Relaxed structures from a DFT study of these cases:
- an In vacancy with added 2 H near the interface of amorphous HfO2 on amorphous In2O3
- an In vacancy near the interface of amorphous HfO2 on amorphous In2O3

They can include metastable forms and reference structures, such as a clean host or a free molecule. Learned potentials proposed many of the starting structures, and made any amorphous part.

A periodic cell (H2Hf40In51O158, charge +1), relaxed in r2SCAN:
251
Lattice="11 0 0 0 11 0 0 0 26.2338" pbc="T T T"
O 7.761 3.705 0.003
O 9.52 7.118 0.224
Hf 7.674 8.129 0.229
O 5.793 9.404 0.295
Hf 5.771 5.371 0.37
In 1.878 5.627 0.43
O 0.019 4.56 0.464
O 4.028 6.3 0.457
O 1.008 0.869 0.571
In 9.783 0.233 0.672
O 7.695 0.915 0.784
O 2.732 3.655 1
O 2.689 9.744 1.048
In 4.067 8.231 1.194
In 5.718 0.296 1.445
In 0.762 2.902 1.472
O 3.786 1.26 1.625
O 6.711 6.974 1.597
O 8.666 9.325 1.644
In 10.803 8.245 1.801
O 1.664 7.213 1.89
O 9.877 1.966 1.964
In 7.91 2.874 2.14
O 5.679 4.502 2.161
In 2.11 0.15 2.463
O 6.106 1.961 2.725
In 4.198 3.045 2.729
O 8.425 4.764 2.901
O 1.135 4.74 2.975
O 0.216 10.106 2.982
O 4.313 7.559 3.17
O 1.397 1.939 3.315
In 7.518 9.193 3.333
O 5.691 10.184 3.296
In 6.674 5.87 3.431
In 2.507 6.385 3.604
In 10.264 5.218 3.704
O 10.274 7.388 3.707
In 10.269 1.416 3.972
O 8.237 2.087 4.243
O 3.586 4.523 4.197
O 7.312 7.537 4.456
O 2.697 10.48 4.482
In 6.354 0.913 4.623
O 4.297 1.996 4.723
In 1.666 3.542 4.749
O 10.519 3.336 4.817
In 4.302 8.943 4.804
In 0.843 9.444 4.896
O 8.048 10.463 4.881
O 2.26 7.902 5.081
O 6.636 4.88 5.355
In 9.145 7.485 5.499
O 10.873 0.419 5.667
O 1.311 5.435 5.695
In 8.394 3.528 5.784
In 5.011 3.637 5.755
O 9.415 5.461 5.763
In 3.179 0.742 6.141
O 4.684 7.347 6.123
O 5.04 10.675 6.07
O 6.61 2.209 6.403
O 10.506 8.86 6.481
O 2.027 2.504 6.557
In 9.131 10.516 6.605
In 2.877 6.397 6.702
In 6.263 6.34 7.008
O 7.923 7.584 7.127
O 4.292 4.783 7.277
In 10.878 5.089 7.254
O 9.797 3.213 7.51
In 0.391 1.592 7.567
O 1.814 10.82 7.709
In 5.936 0.677 7.801
O 7.333 10.068 7.784
O 4.071 1.589 8.173
O 2.37 7.77 8.152
O 9.848 0.425 8.302
O 7.406 4.917 8.336
O 1.744 4.967 8.331
In 0.752 9.044 8.431
O 10.705 6.865 8.479
In 3.141 3.469 8.563
O 5.621 7.067 8.931
In 8.787 7.724 8.907
O 7.51 9.617 9.18
In 8.597 3.403 9.296
O 4.843 10.11 9.309
O 7.048 1.542 9.373
O 1.484 2.153 9.44
In 3.965 8.182 9.367
In 2.872 0.44 9.599
H 5.758 9.901 9.604
O 10.118 9.166 9.831
In 6.176 5.378 9.981
In 1.042 5.947 9.986
In 8.721 0.176 10.055
O 10.28 4.581 10.099
O 4.463 4.03 10.192
O 2.156 9.571 10.207
O 9.453 1.974 10.83
H 8.997 6.021 10.772
O 8.431 6.833 10.818
In 5.619 2.279 10.851
O 3.058 6.971 10.878
O 7.247 3.801 10.956
In 0.323 2.963 11.09
O 3.788 1.327 11.263
O 1.728 4.591 11.614
O 0.461 7.076 11.657
In 9.854 8.418 11.8
O 5.749 6.071 11.876
In 3.774 5.287 11.986
In 2.048 8.502 11.978
O 8.715 10.22 12.023
O 6.763 1.3 12.291
In 8.23 2.885 12.529
O 0.948 1.736 12.807
O 10.119 3.798 12.925
In 2.994 2.193 12.995
In 7.219 6.96 12.961
O 4.474 3.608 13.148
In 0.151 5.527 13.063
O 0.37 9.389 13.071
O 6.013 8.7 13.215
In 6.941 10.512 13.252
O 9.278 7.172 13.451
O 3.246 8.993 13.549
In 10.108 10.935 13.582
O 9.153 1.689 14.04
O 3.822 6.069 14.104
O 7.125 3.628 14.285
O 1.43 4.096 14.307
O 3.578 0.971 14.569
Hf 0.074 2.677 14.62
O 6.328 6.319 14.745
O 8.836 9.537 14.708
In 2.142 10.412 14.678
O 0.597 6.52 14.827
Hf 4.592 8.05 14.775
Hf 5.303 4.392 14.875
O 6.8 0.437 15.165
O 0.416 0.578 15.157
Hf 10.28 8.056 15.303
Hf 2.323 5.56 15.533
Hf 7.853 2.288 15.682
O 9.616 3.675 15.699
O 1.098 8.896 15.662
O 3.508 3.918 15.927
O 6.214 8.607 15.923
O 3.77 9.773 16.063
Hf 4.819 0.637 16.223
O 5.816 2.64 16.311
O 9.028 6.593 16.281
O 3.333 7.231 16.301
O 9.07 0.881 16.599
O 0.856 2.495 16.596
Hf 7.997 10.138 16.56
Hf 7.001 6.932 16.675
O 5.622 5.357 16.821
O 9.952 9.37 16.961
Hf 9.303 4.779 17.318
Hf 2.222 8.613 17.321
Hf 0.032 0.836 17.418
O 1.688 5.109 17.386
O 7.984 3.258 17.54
O 6.175 10.808 17.532
O 3.565 1.195 17.633
Hf 2.502 3.175 17.677
O 7.795 8.438 17.848
O 1.401 10.447 17.905
O 0.601 7.52 18.041
Hf 6.178 3.983 18.087
O 7.591 5.634 18.329
O 4.331 3.435 18.587
O 10.551 4.502 18.775
O 8.417 10.461 18.828
Hf 9.919 8.655 18.899
O 1.433 1.73 18.959
O 10.015 1.623 19.053
O 3.109 9.105 19.125
Hf 6.516 9.72 19.166
Hf 1.154 5.884 19.342
O 5.777 7.85 19.271
Hf 2.851 0.193 19.396
O 3.077 6.341 19.547
O 2.069 3.948 19.645
O 8.966 7.261 19.935
O 4.883 10.7 19.977
Hf 0.171 2.985 20.15
O 6.042 4.496 20.139
Hf 7.074 6.438 20.271
O 10.437 9.991 20.288
Hf 3.964 7.757 20.45
Hf 8.89 0.648 20.455
O 0.399 7.516 20.541
O 7.136 1.831 20.608
Hf 4.03 3.677 20.56
O 3.605 1.717 20.809
O 7.147 10.262 21.081
O 0.225 4.961 21.166
O 1.861 10.798 21.211
O 8.386 5.15 21.275
O 9.524 2.528 21.37
O 5.408 6.777 21.468
Hf 5.582 0.79 21.589
Hf 0.797 9.14 21.725
Hf 9.846 6.555 21.837
Hf 7.391 3.52 21.856
O 1.038 2.516 21.997
O 3.145 4.752 21.983
O 7.748 7.596 22.038
O 2.721 8.144 21.981
O 5.312 2.86 22.187
O 9.267 0.171 22.415
O 9.964 8.556 22.621
Hf 2.428 1.11 22.83
O 4.193 10.937 22.752
Hf 8.012 9.59 22.912
Hf 1.265 4.478 23.003
O 6.379 4.857 23.137
O 0.683 6.532 23.096
Hf 10.167 1.842 23.331
Hf 6.357 6.876 23.376
O 6.72 0.372 23.528
O 8.14 2.814 23.545
Hf 4.386 4.426 23.634
O 6.108 8.897 23.636
O 2.95 2.853 23.82
O 1.119 9.098 23.797
O 0.769 0.656 23.855
O 9.285 6.281 23.891
O 4.447 6.49 23.87
Hf 2.557 7.359 23.944
O 10.711 3.716 24.025
O 2.45 5.246 24.504
Hf 4.984 10.333 24.558
Hf 10.44 7.906 24.658
O 8.55 9.022 24.799
O 3.114 0.479 24.862
O 3.47 8.924 24.943
O 9.307 1.185 25.073
Hf 7.381 1.838 25.158
O 6.87 6.576 25.345
In 9.41 4.847 25.438
O 5.028 3.839 25.471
O 1.226 7.343 25.544
Hf 1.697 10.191 25.522
O 5.469 1.096 25.642
In 3.559 2.248 25.896
O 10.832 9.506 26.213

A periodic cell (H2Hf40In51O158, charge -1), relaxed in r2SCAN:
251
Lattice="11 0 0 0 11 0 0 0 26.2338" pbc="T T T"
O 9.53 7.16 0.239
Hf 7.712 8.15 0.187
O 5.876 9.475 0.172
Hf 5.573 5.497 0.306
O 10.993 4.592 0.397
In 1.829 5.707 0.535
O 3.907 6.484 0.532
O 1.041 0.866 0.57
In 9.832 0.245 0.672
O 7.723 0.866 0.755
O 2.705 3.698 1.003
O 2.808 9.697 1.1
In 5.71 0.34 1.369
In 0.738 2.938 1.421
In 4.373 8.329 1.46
O 3.776 1.308 1.615
O 6.47 7.196 1.603
O 8.649 9.325 1.661
O 9.847 2.026 1.934
In 10.735 8.317 1.868
O 1.522 7.237 2.027
In 7.871 2.939 2.058
O 5.631 4.549 2.07
In 2.091 0.179 2.433
O 6.119 1.936 2.692
In 4.211 3.076 2.73
O 8.268 4.867 2.822
O 0.988 4.758 2.923
O 5.453 9.925 2.977
O 0.205 10.168 3.015
O 1.314 1.979 3.281
In 7.412 9.232 3.298
In 6.483 5.961 3.407
O 4.266 7.404 3.395
In 10.11 5.309 3.606
O 10.113 7.433 3.712
In 2.341 6.452 3.753
In 10.223 1.567 3.967
O 8.214 2.258 4.196
O 3.524 4.538 4.164
O 7.198 7.591 4.454
O 2.649 10.665 4.503
In 6.375 1.101 4.686
O 4.383 2.084 4.718
In 1.616 3.62 4.653
In 4.176 9.098 4.709
O 7.913 10.576 4.798
O 10.467 3.503 4.9
In 0.785 9.687 5.014
O 2.212 8.114 5.177
O 6.435 5.024 5.378
In 9.045 7.6 5.537
O 1.379 5.626 5.591
O 10.646 0.553 5.691
O 9.225 5.564 5.682
In 8.305 3.653 5.779
In 4.781 3.785 5.901
O 5.122 10.694 5.94
In 3.259 0.887 6.216
O 6.684 2.435 6.392
O 1.873 2.545 6.384
O 10.37 8.998 6.436
O 4.627 7.967 6.468
In 8.94 10.584 6.644
In 6.125 6.489 6.941
In 2.693 6.839 6.924
In 10.848 5.034 6.972
O 7.686 8.084 7.05
O 4.247 5.325 7.27
In 0.34 1.712 7.526
O 1.822 0.002 7.646
O 4.213 2.441 7.573
O 9.676 3.318 7.601
In 5.648 9.4 7.733
O 7.36 10.767 8.014
In 5.981 1.417 8.095
O 1.629 5.053 8.188
O 10.218 6.547 8.26
O 10.055 0.296 8.381
O 1.694 7.902 8.384
O 7.376 5.383 8.538
In 0.426 9.516 8.575
In 3.102 3.768 8.72
O 4.574 10.923 8.672
In 8.45 7.399 8.901
O 5.927 7.662 8.868
O 1.555 2.275 9.328
In 8.618 3.833 9.496
In 2.822 0.479 9.644
O 7.013 2.29 9.605
In 0.871 6.306 9.643
O 9.587 9.092 9.675
In 8.515 0.162 9.958
In 5.962 5.97 10.044
O 4.545 4.328 10.149
O 10.423 4.69 10.386
O 1.546 10.038 10.467
H 6.526 9.381 10.593
O 9.425 2.017 10.72
O 2.858 6.763 10.69
O 6.607 10.331 10.769
O 7.949 7.23 10.944
In 0.385 2.879 11.031
O 3.732 1.616 11.173
In 5.556 2.725 11.168
O 7.415 4.379 11.362
O 0.35 7.278 11.415
In 2.167 8.441 11.633
In 9.553 8.362 11.734
O 1.833 4.31 11.752
In 3.649 5.345 12
O 5.461 6.401 11.963
O 8.854 10.38 12.079
O 6.742 1.654 12.439
In 8.417 2.894 12.512
In 0.078 5.507 12.597
O 0.912 1.512 12.654
In 7.416 6.113 12.722
In 6.871 10.711 12.9
In 2.917 2.308 13.039
O 4.617 3.599 13.029
O 10.297 3.68 13.002
In 10.456 0.056 13.198
O 9.357 6.781 13.309
O 3.166 8.774 13.421
O 10.911 9.049 13.354
O 6.136 8.931 13.675
O 9.23 1.586 13.995
O 3.872 5.867 14.16
H 6.917 8.736 14.249
O 1.704 3.664 14.327
O 7.28 3.75 14.299
O 3.638 0.86 14.416
O 0.724 6.254 14.492
O 6.428 6.341 14.563
In 2.19 10.229 14.625
Hf 0.118 2.554 14.674
Hf 4.589 7.803 14.773
Hf 5.374 4.34 14.859
Hf 10.388 7.784 14.985
O 6.947 0.348 15.075
O 0.525 0.452 15.058
O 8.434 8.646 15.237
Hf 2.301 5.37 15.467
Hf 7.911 2.227 15.581
O 9.711 3.575 15.717
O 1.067 8.702 15.691
O 3.624 3.837 15.972
O 3.732 9.677 15.986
Hf 4.865 0.562 16.084
O 5.867 2.548 16.178
O 3.239 7.068 16.233
O 9.391 6.411 16.336
O 5.796 8.161 16.305
O 9.174 0.907 16.516
Hf 7.272 6.946 16.486
O 0.902 2.337 16.632
Hf 8.132 10.16 16.604
O 5.827 5.312 16.668
O 10.114 9.694 17.196
Hf 9.395 4.65 17.342
O 1.665 4.976 17.342
Hf 2.319 8.527 17.287
O 6.145 10.602 17.348
Hf 0.067 0.643 17.438
O 3.645 1.127 17.541
O 7.994 3.162 17.502
Hf 2.567 3.044 17.642
O 7.95 8.405 17.891
O 1.587 10.363 17.884
Hf 6.237 3.961 18.006
O 0.726 7.443 18.11
O 7.67 5.614 18.245
O 4.408 3.368 18.561
O 10.61 4.401 18.842
Hf 10.059 8.501 18.843
O 8.223 10.661 18.772
O 1.519 1.611 18.985
O 10.102 1.513 19.054
O 3.244 8.973 19.147
Hf 6.492 9.693 19.096
Hf 1.226 5.777 19.343
Hf 2.925 0.111 19.355
O 5.862 7.821 19.429
O 2.128 3.847 19.62
O 3.182 6.165 19.572
O 9.106 7.094 19.921
O 4.95 10.788 19.869
Hf 0.252 2.878 20.14
O 6.134 4.46 20.07
Hf 7.166 6.384 20.199
O 10.418 9.865 20.232
Hf 8.888 0.612 20.413
Hf 4.084 3.667 20.52
Hf 4.032 7.601 20.495
O 7.176 1.813 20.633
O 0.513 7.43 20.591
O 3.649 1.702 20.812
O 7.128 10.219 21.061
O 0.311 4.9 21.189
O 1.92 10.714 21.185
O 9.578 2.471 21.339
O 8.42 5.111 21.33
Hf 5.602 0.778 21.539
O 5.476 6.582 21.519
Hf 0.845 9.079 21.724
Hf 9.913 6.495 21.831
Hf 7.434 3.481 21.865
O 1.083 2.446 22.006
O 3.179 4.705 21.989
O 7.796 7.582 21.973
O 2.785 8.036 22.018
O 5.351 2.861 22.165
O 9.305 0.103 22.37
O 10.013 8.498 22.618
O 4.242 10.901 22.718
Hf 2.474 1.05 22.817
Hf 8.032 9.539 22.852
Hf 1.315 4.425 23.028
O 6.466 4.755 23.248
O 0.664 6.455 23.191
Hf 10.224 1.757 23.286
Hf 6.491 6.786 23.36
O 6.769 0.306 23.523
O 8.213 2.734 23.517
Hf 4.437 4.384 23.617
O 6.15 8.81 23.611
O 0.814 0.57 23.813
O 2.975 2.811 23.822
O 1.162 9.03 23.793
O 9.222 6.266 23.886
O 10.741 3.638 24.003
O 4.566 6.421 23.977
Hf 2.63 7.302 23.988
O 2.491 5.223 24.518
Hf 5.039 10.29 24.531
Hf 10.471 7.869 24.665
O 8.582 9.001 24.77
O 3.141 0.428 24.87
O 3.521 8.911 24.883
O 9.373 1.101 25.039
Hf 7.442 1.743 25.115
In 9.393 4.747 25.334
O 6.91 6.542 25.403
O 4.953 3.886 25.515
Hf 1.791 10.071 25.547
O 5.477 1.137 25.588
O 1.286 7.389 25.584
In 3.524 2.248 25.888
O 7.832 3.577 26.169
O 10.878 9.508 26.229

A periodic cell (H2Hf40In51O158, charge -1), relaxed in r2SCAN:
251
Lattice="11 0 0 0 11 0 0 0 26.2338" pbc="T T T"
O 10.882 9.527 0.007
O 9.522 7.182 0.241
Hf 7.71 8.211 0.199
O 5.878 9.511 0.18
Hf 5.531 5.549 0.327
O 0.023 4.624 0.383
In 9.85 0.281 0.625
O 1.075 0.866 0.56
In 1.812 5.779 0.613
O 3.893 6.56 0.619
O 7.741 0.892 0.728
O 2.729 3.738 0.995
O 2.844 9.698 1.113
In 5.741 0.375 1.362
In 0.765 2.966 1.411
O 3.789 1.318 1.589
In 4.431 8.393 1.578
O 6.512 7.291 1.698
O 8.668 9.356 1.663
O 9.894 2.043 1.879
In 10.695 8.357 1.917
In 7.927 2.962 2.051
O 5.628 4.633 2.082
O 1.492 7.304 2.123
In 2.132 0.177 2.445
O 6.121 2.027 2.63
In 4.201 3.126 2.681
O 1.011 4.802 2.893
O 8.29 4.863 2.918
O 5.553 10.006 3.021
O 0.209 10.201 3.037
O 1.359 1.986 3.259
In 7.464 9.145 3.322
In 6.511 5.976 3.461
O 4.312 7.474 3.509
In 10.155 5.373 3.662
In 2.391 6.474 3.808
O 9.995 7.494 3.772
In 10.278 1.499 3.907
O 8.255 2.141 4.1
O 3.526 4.574 4.148
In 6.355 1.024 4.545
O 2.667 10.561 4.468
O 4.305 2.079 4.596
In 1.62 3.632 4.63
O 7.148 7.602 4.614
O 10.46 3.481 4.78
O 7.944 10.532 4.769
In 4.279 9.069 4.947
In 0.796 9.603 5.015
O 2.274 8.077 5.307
O 6.454 4.964 5.366
O 10.722 0.498 5.646
In 8.324 3.59 5.636
O 1.337 5.596 5.593
In 8.951 7.536 5.713
In 4.812 3.679 5.838
O 9.254 5.514 5.757
O 5.108 10.827 5.92
In 3.189 0.881 6.089
O 6.671 2.379 6.246
O 1.835 2.537 6.367
O 10.329 8.935 6.443
In 8.998 10.615 6.576
O 4.723 7.957 6.729
In 10.887 4.887 7.037
In 6.072 6.288 7.039
In 2.708 6.751 6.992
O 4.247 5.183 7.203
O 9.673 3.126 7.426
O 7.544 7.792 7.42
In 0.374 1.594 7.534
O 4.218 2.291 7.515
O 1.839 10.902 7.566
In 5.939 1.081 7.762
O 7.401 10.55 7.869
O 1.739 4.97 8.17
O 10.486 6.561 8.183
O 10.071 0.181 8.366
In 5.83 9.092 8.354
O 7.44 5.252 8.526
O 1.837 7.798 8.529
In 0.465 9.359 8.547
In 3.155 3.618 8.694
O 4.616 10.726 8.749
In 8.73 7.053 8.999
O 1.584 2.171 9.323
In 8.61 3.428 9.316
O 5.3 7.199 9.279
O 7.029 1.844 9.353
In 2.829 0.35 9.569
H 4.414 7.231 9.747
O 9.669 8.925 9.662
In 1.046 6.089 9.753
In 8.459 0.028 9.894
O 10.375 4.446 9.975
O 4.551 4.185 10.164
In 6.299 5.581 10.288
O 6.767 9.662 10.326
O 1.513 9.984 10.4
O 9.424 1.832 10.706
H 7.121 8.813 10.652
In 5.607 2.439 10.916
O 3.069 6.931 10.861
In 0.336 2.844 11
O 7.327 3.886 11.016
O 7.957 7.138 10.959
O 3.751 1.472 11.126
O 0.372 7.092 11.434
O 1.722 4.548 11.469
In 9.729 8.372 11.695
In 2.037 8.502 11.742
In 3.69 5.303 11.99
O 8.737 10.218 12.107
O 6.743 1.31 12.209
O 5.696 5.905 12.203
In 8.329 2.767 12.436
O 0.962 1.654 12.743
O 10.191 3.718 12.849
In 0.184 5.474 12.805
In 2.968 2.192 12.967
In 7.273 6.951 13.005
In 6.806 10.484 13.032
O 4.471 3.581 13.085
O 0.262 9.159 13.176
O 9.389 7.048 13.384
O 6.011 8.647 13.374
O 3.162 8.952 13.429
In 10.067 10.799 13.645
O 9.214 1.639 13.997
O 7.129 3.483 14.138
O 1.55 3.97 14.209
O 3.988 6.034 14.211
O 3.606 0.888 14.468
Hf 0.121 2.623 14.563
O 0.786 6.437 14.556
In 2.098 10.336 14.584
Hf 5.411 4.396 14.769
O 6.825 6.043 14.794
Hf 4.471 8.079 14.787
O 8.935 9.357 14.904
O 6.869 0.385 15.073
O 0.447 0.526 15.117
Hf 10.408 7.871 15.06
Hf 2.383 5.463 15.481
Hf 7.88 2.281 15.585
O 9.671 3.681 15.62
O 1.049 8.847 15.709
O 3.569 3.854 15.901
O 6.005 8.354 16.043
O 3.717 9.742 15.983
Hf 4.851 0.656 16.117
O 5.854 2.612 16.249
O 9.275 6.592 16.325
O 3.243 7.193 16.287
O 9.117 0.97 16.542
O 0.897 2.449 16.551
Hf 7.108 6.881 16.624
Hf 8.116 10.217 16.59
O 5.633 5.367 16.77
Hf 9.387 4.742 17.265
O 1.692 5.074 17.338
Hf 2.264 8.614 17.317
O 10.115 9.804 17.263
Hf 0.059 0.74 17.411
O 7.997 3.28 17.449
O 6.119 10.676 17.38
O 3.624 1.194 17.565
Hf 2.535 3.127 17.617
O 7.962 8.471 17.791
O 1.573 10.463 17.89
Hf 6.196 3.996 18.022
O 0.669 7.516 18.094
O 7.642 5.628 18.293
O 4.366 3.418 18.567
O 10.588 4.475 18.778
O 8.218 10.674 18.796
O 1.486 1.708 18.948
Hf 10.021 8.596 18.871
O 10.072 1.586 19.04
O 3.218 9.061 19.143
Hf 6.478 9.742 19.103
Hf 1.198 5.851 19.337
O 5.851 7.837 19.323
Hf 2.908 0.193 19.359
O 2.1 3.93 19.617
O 3.138 6.271 19.573
O 9.029 7.202 19.93
O 4.933 10.815 19.891
Hf 0.22 2.96 20.122
O 6.08 4.506 20.102
Hf 7.124 6.431 20.243
O 10.4 9.948 20.272
Hf 8.886 0.663 20.412
Hf 4.051 3.7 20.526
Hf 4.01 7.693 20.483
O 7.155 1.855 20.619
O 0.462 7.508 20.582
O 3.622 1.743 20.813
O 7.111 10.247 21.072
O 0.279 4.973 21.166
O 1.9 10.772 21.179
O 9.558 2.533 21.329
O 8.411 5.154 21.313
O 5.46 6.725 21.526
Hf 5.599 0.812 21.56
Hf 0.827 9.143 21.743
Hf 9.876 6.564 21.834
Hf 7.412 3.525 21.851
O 1.075 2.521 21.982
O 3.175 4.766 21.986
O 7.789 7.613 22.008
O 2.755 8.087 22.008
O 5.333 2.888 22.179
O 9.271 0.172 22.375
O 9.996 8.561 22.636
O 4.225 10.939 22.719
Hf 2.456 1.099 22.811
Hf 8.024 9.595 22.864
Hf 1.296 4.487 23.016
O 6.436 4.824 23.207
O 0.639 6.509 23.191
Hf 10.211 1.822 23.268
Hf 6.479 6.841 23.402
O 6.754 0.354 23.512
O 8.187 2.794 23.508
Hf 4.416 4.429 23.624
O 6.151 8.863 23.631
O 0.786 0.621 23.765
O 2.968 2.851 23.824
O 1.154 9.07 23.812
O 9.195 6.321 23.894
O 10.724 3.702 23.988
O 4.556 6.467 24.004
Hf 2.616 7.343 23.989
O 2.482 5.269 24.503
Hf 5.024 10.332 24.536
Hf 10.466 7.917 24.681
O 8.584 9.06 24.79
O 3.119 0.455 24.864
O 3.524 8.944 24.869
O 9.37 1.16 25.016
Hf 7.439 1.8 25.112
In 9.405 4.812 25.352
O 6.881 6.598 25.449
O 4.955 3.94 25.522
O 5.475 1.179 25.576
O 1.294 7.427 25.605
Hf 1.812 10.077 25.588
In 3.524 2.268 25.881
O 7.856 3.618 26.175

A periodic cell (H2Hf40In51O158, charge -1), relaxed in r2SCAN:
251
Lattice="11 0 0 0 11 0 0 0 26.2338" pbc="T T T"
O 10.888 9.546 0.011
Hf 7.708 8.25 0.204
O 5.875 9.541 0.184
Hf 5.473 5.586 0.294
O 9.519 7.215 0.259
O -0.001 4.648 0.394
In 9.839 0.289 0.629
O 1.074 0.889 0.553
O 7.735 0.924 0.737
In 1.781 5.81 0.674
O 3.858 6.611 0.653
O 2.719 3.767 0.994
O 2.842 9.727 1.112
In 5.736 0.412 1.355
In 0.761 2.972 1.381
O 3.785 1.351 1.586
In 4.428 8.438 1.605
O 8.671 9.4 1.663
O 6.515 7.389 1.757
O 9.898 2.06 1.869
In 10.678 8.39 1.924
In 7.932 2.971 2.027
O 5.607 4.696 2.058
O 1.478 7.355 2.17
In 2.135 0.199 2.441
O 6.112 2.08 2.623
In 4.201 3.169 2.665
O 1.013 4.838 2.877
O 8.274 4.87 2.907
O 5.561 10.075 3.028
O 0.202 10.234 3.038
O 1.356 2.008 3.244
In 7.439 9.126 3.306
In 6.51 5.993 3.458
O 4.289 7.53 3.54
In 10.143 5.391 3.626
In 2.387 6.516 3.845
O 9.966 7.511 3.772
In 10.286 1.518 3.896
O 8.265 2.15 4.083
O 3.531 4.609 4.145
In 6.343 1.015 4.498
O 2.66 10.556 4.458
O 4.269 2.1 4.575
In 1.637 3.649 4.599
O 7.127 7.61 4.644
O 7.95 10.541 4.723
O 10.479 3.509 4.779
In 4.263 9.069 5.013
In 0.793 9.608 5.003
O 6.423 4.974 5.363
O 2.262 8.095 5.391
O 10.734 0.51 5.633
In 8.285 3.594 5.608
O 1.355 5.612 5.589
O 9.22 5.507 5.705
In 8.942 7.53 5.731
In 4.797 3.676 5.84
O 5.089 10.851 5.897
In 3.168 0.902 6.054
O 6.635 2.376 6.201
O 1.82 2.548 6.346
O 10.34 8.928 6.44
In 9.012 10.618 6.517
O 4.7 7.949 6.791
In 10.867 4.847 6.935
In 6.055 6.291 7.04
In 2.69 6.743 7.063
O 4.23 5.162 7.235
O 9.66 3.095 7.394
O 7.537 7.781 7.436
In 0.372 1.597 7.524
O 4.196 2.275 7.533
O 1.837 10.889 7.544
In 5.923 1.034 7.699
O 7.421 10.546 7.789
O 10.385 6.496 8.118
O 1.686 4.946 8.156
O 10.105 0.137 8.34
In 5.89 9.074 8.444
O 7.441 5.2 8.488
In 0.488 9.336 8.532
In 3.154 3.649 8.695
O 1.798 7.707 8.67
O 4.612 10.693 8.727
In 8.685 7.078 9.039
O 7.022 1.861 9.257
O 1.576 2.175 9.321
In 8.582 3.4 9.271
O 5.356 7.156 9.303
In 2.826 0.364 9.507
In 0.8 5.979 9.711
O 9.732 8.863 9.68
In 8.515 10.975 9.809
H 4.507 7.181 9.909
O 10.317 4.398 9.976
O 4.563 4.172 10.2
In 6.333 5.558 10.248
O 6.858 9.725 10.24
O 1.553 9.976 10.386
O 9.406 1.794 10.663
In 5.63 2.346 10.814
In 0.322 2.827 11.018
O 7.281 3.812 11.032
O 8.026 6.897 11.011
O 3.524 6.971 11.008
O 3.785 1.405 11.088
O 1.689 4.612 11.392
O 0.529 7.109 11.458
In 2.236 8.442 11.565
In 9.856 8.387 11.723
In 3.646 5.205 12.026
O 8.749 10.147 12.115
O 6.659 1.202 12.211
In 6.602 10.166 12.233
In 8.312 2.638 12.408
H 6.354 4.719 12.426
O 5.909 5.588 12.352
O 1.028 1.707 12.733
O 10.173 3.699 12.803
In 3.045 2.08 12.945
In 0.195 5.466 12.868
O 4.433 3.566 13.127
In 7.409 6.96 13.08
O 5.959 8.493 13.222
O 0.18 9.194 13.321
O 9.492 7.026 13.385
O 3.143 8.975 13.362
In 9.829 10.724 13.821
O 9.206 1.658 14.005
O 7.08 3.44 14.079
O 1.496 4.045 14.198
O 4.008 6.032 14.185
O 3.568 0.83 14.485
Hf 0.124 2.614 14.545
In 1.996 10.302 14.502
O 0.816 6.479 14.593
Hf 4.437 8.092 14.75
Hf 5.409 4.375 14.847
O 6.946 5.976 14.833
O 8.846 9.259 15.039
O 0.399 0.524 15.099
Hf 10.445 7.891 15.106
O 6.862 0.504 15.316
Hf 2.386 5.471 15.495
Hf 7.864 2.302 15.6
O 9.694 3.714 15.611
O 1.045 8.879 15.772
O 3.551 3.85 15.893
O 6.02 8.333 15.918
O 3.69 9.73 15.948
Hf 4.85 0.606 16.109
O 5.841 2.729 16.262
O 3.251 7.202 16.261
O 9.302 6.625 16.389
O 9.154 0.995 16.516
O 0.927 2.446 16.522
Hf 7.127 6.918 16.632
Hf 8.047 10.283 16.656
O 5.618 5.428 16.782
Hf 9.397 4.749 17.264
Hf 2.316 8.639 17.327
O 10.08 9.844 17.339
Hf 0.065 0.742 17.403
O 1.711 5.078 17.352
O 5.952 10.506 17.409
O 7.999 3.3 17.465
O 3.649 1.207 17.582
Hf 2.543 3.117 17.62
O 7.924 8.507 17.863
O 1.582 10.463 17.914
Hf 6.196 4.04 18.026
O 0.715 7.516 18.101
O 7.635 5.65 18.3
O 4.366 3.459 18.572
O 10.599 4.476 18.779
O 8.072 10.847 18.756
O 1.491 1.718 18.942
Hf 10.056 8.556 18.872
O 10.084 1.583 19.04
Hf 6.446 9.734 19.144
O 3.236 9.06 19.17
Hf 1.212 5.85 19.341
Hf 2.914 0.206 19.368
O 5.83 7.819 19.361
O 2.099 3.929 19.631
O 3.155 6.255 19.6
O 9.051 7.17 19.934
O 4.919 10.825 19.94
Hf 0.22 2.963 20.121
O 6.083 4.525 20.121
Hf 7.128 6.438 20.253
O 10.334 9.933 20.268
Hf 8.87 0.681 20.398
Hf 4.045 3.721 20.531
Hf 4.007 7.683 20.52
O 7.144 1.877 20.647
O 0.471 7.527 20.588
O 3.612 1.765 20.827
O 7.121 10.263 21.088
O 0.28 4.987 21.172
O 1.879 10.782 21.179
O 9.555 2.541 21.322
O 8.406 5.166 21.343
Hf 5.601 0.832 21.582
O 5.461 6.723 21.574
Hf 9.877 6.571 21.842
Hf 0.817 9.157 21.757
Hf 7.403 3.541 21.866
O 1.065 2.528 21.99
O 3.173 4.789 21.995
O 7.792 7.635 22.002
O 2.743 8.085 22.039
O 5.322 2.911 22.198
O 9.274 0.184 22.372
O 9.995 8.57 22.651
O 4.217 10.947 22.728
Hf 2.455 1.113 22.811
Hf 8.033 9.609 22.864
Hf 1.293 4.497 23.024
O 6.445 4.827 23.248
O 0.611 6.509 23.219
Hf 10.211 1.825 23.262
Hf 6.514 6.844 23.424
O 6.751 0.366 23.514
O 8.197 2.8 23.509
Hf 4.414 4.445 23.625
O 6.162 8.867 23.649
O 0.788 0.62 23.768
O 2.956 2.868 23.826
O 1.149 9.068 23.827
O 9.149 6.343 23.905
O 10.722 3.708 23.995
Hf 2.618 7.348 24.02
O 4.584 6.47 24.078
O 2.485 5.282 24.499
Hf 5.025 10.34 24.54
Hf 10.462 7.927 24.697
O 8.589 9.086 24.8
O 3.12 0.474 24.865
O 3.521 8.959 24.879
O 9.369 1.157 25.014
Hf 7.441 1.807 25.105
In 9.395 4.815 25.337
O 4.936 3.95 25.53
O 6.878 6.624 25.494
O 5.473 1.198 25.569
O 1.286 7.426 25.625
Hf 1.809 10.103 25.582
In 3.516 2.286 25.878
O 7.86 3.62 26.161
